Sn2Te5 [C2/m], Co interstitial by r²SCAN+rVV10, against HSE06's band edges => acceptor ionization energy 0.24 eV, ionisation energy of the defect's deepest level with respect to the closer band edge 0.15 eV
HgCd2S3 [Cc], Cd-site Cu by r²SCAN+rVV10, against HSE06's band edges => acceptor ionization energy 0.94 eV, ionisation energy of the defect's deepest level with respect to the closer band edge 0.58 eV
CdIn2SiAs4 [I-42m], In-site Ni by r²SCAN+rVV10, against HSE06's band edges => acceptor ionization energy 0.50 eV, ionisation energy of the defect's deepest level with respect to the closer band edge 0.48 eV
Bi2Ti4O11 [C2/m], Ca on Ti's site by r²SCAN, against HSE06's band edges => acceptor ionization energy 0.91 eV, ionisation energy of the defect's deepest level with respect to the closer band edge 0.91 eV
AgIn2AsS2 [I-4m2], F interstitial by a hydrogen-like model (on r²SCAN+rVV10's band mass) (remark: a hydrogen-like estimate) => acceptor ionization energy 0.06 eV, ionisation energy of the defect's deepest level with respect to the closer band edge 0.06 eV
Al2CO [R-3m], O-site As by a hydrogen-like model (on r²SCAN's band mass) (remark: a hydrogen-like estimate) => acceptor ionization energy 0.07 eV, ionisation energy of the defect's deepest level with respect to the closer band edge 0.07 eV
HgZn3S4 [Pmn21], Cu on Hg's site by r²SCAN, against HSE06's band edges => acceptor ionization energy 1.24 eV, ionisation energy of the defect's deepest level with respect to the closer band edge 1.17 eV
Bi24V2O41 [P222], vanadium-site Y by r²SCAN, against HSE06's band edges => acceptor ionization energy 0.90 eV, ionisation energy of the defect's deepest level with respect to the closer band edge 0.90 eV, peak emission energy E_em of the defect 0.79 eV, classical capture barrier height in the configuration coordinate diagram 0.15 eV
Cd2ZnS3 [Imm2], S-site P by r²SCAN, against HSE06's band edges => acceptor ionization energy 0.89 eV, ionisation energy of the defect's deepest level with respect to the closer band edge 0.89 eV
BaSr3Ti4O12 [I4mm], Ti-site In by r²SCAN, against HSE06's band edges => acceptor ionization energy 0.20 eV, ionisation energy of the defect's deepest level with respect to the closer band edge 0.20 eV, peak emission energy E_em of the defect 2.30 eV, classical capture barrier height in the configuration coordinate diagram 1.56 eV
BeP2 [C2/c], P-site Cr by r²SCAN, against HSE06's band edges => acceptor ionization energy 1.45 eV
Cu2CdGeSe2S2 [C2], Cr on Ge's site by r²SCAN, against HSE06's band edges => acceptor ionization energy 1.07 eV, ionisation energy of the defect's deepest level with respect to the closer band edge 0.13 eV
K2NiF4-type Ca2GeO4, Ge-site Al by r²SCAN, against HSE06's band edges => acceptor ionization energy 1.13 eV, ionisation energy of the defect's deepest level with respect to the closer band edge 1.13 eV
ordered Mg2.5Zn0.5N2 [Pmmn], F interstitial by r²SCAN, against HSE06's band edges => acceptor ionization energy 0.65 eV, ionisation energy of the defect's deepest level with respect to the closer band edge 0.65 eV
CdInPSe [R3m], In-site Mg by a hydrogen-like model (on r²SCAN+rVV10's band mass) (remark: a hydrogen-like estimate) => acceptor ionization energy 0.05 eV, ionisation energy of the defect's deepest level with respect to the closer band edge 0.05 eV
ordered AlSb0.75As0.25 [P-43m], Al-site vanadium by r²SCAN+rVV10, against HSE06's band edges => acceptor ionization energy 1.00 eV, ionisation energy of the defect's deepest level with respect to the closer band edge 0.42 eV
zircon-type ZrSiO4, Zr-site Y by r²SCAN, against HSE06's band edges => acceptor ionization energy 0.81 eV, ionisation energy of the defect's deepest level with respect to the closer band edge 0.81 eV
Al2GeTe [I-42d], Al-site Mn by r²SCAN, against HSE06's band edges => acceptor ionization energy 0.71 eV, ionisation energy of the defect's deepest level with respect to the closer band edge 0.71 eV
Bi14O20(SO4) [Cm], Bi-site Cu by r²SCAN, against HSE06's band edges => acceptor ionization energy 1.52 eV, ionisation energy of the defect's deepest level with respect to the closer band edge 1.52 eV
CuCdGaS3 [Cm], S-site P by r²SCAN, against HSE06's band edges => acceptor ionization energy 0.82 eV, ionisation energy of the defect's deepest level with respect to the closer band edge 0.59 eV, peak emission energy E_em of the defect 0.68 eV, classical capture barrier height in the configuration coordinate diagram 0.79 eV
stannite CuZn2InS4 [I-42m], Fe on In's site by r²SCAN, against HSE06's band edges => acceptor ionization energy 1.32 eV, ionisation energy of the defect's deepest level with respect to the closer band edge 0.73 eV
CuAu-ordered In0.5Ga0.5Sb, Sb-site Si by a hydrogen-like model (on r²SCAN+rVV10's band mass) (remark: a hydrogen-like estimate) => acceptor ionization energy 0.02 eV, ionisation energy of the defect's deepest level with respect to the closer band edge 0.02 eV
Cd2SnSiAs4 [I-4], Cr on Sn's site by r²SCAN+rVV10, against HSE06's band edges => acceptor ionization energy 0.71 eV, ionisation energy of the defect's deepest level with respect to the closer band edge 0.21 eV, peak emission energy E_em of the defect 0.59 eV, classical capture barrier height in the configuration coordinate diagram 0.76 eV
anti-Ruddlesden–Popper Ca4Bi2O, F interstitial by a hydrogen-like model (on r²SCAN+rVV10's band mass) (remark: a hydrogen-like estimate) => acceptor ionization energy 0.01 eV, ionisation energy of the defect's deepest level with respect to the closer band edge 0.01 eV